Computed values

B2 RuAl (Pm-3m)
functional: vdW-DF-cx
formation enthalpy: -0.6 eV/atom
measured: formation enthalpy -120 kJ/mol, or -0.64 eV/atom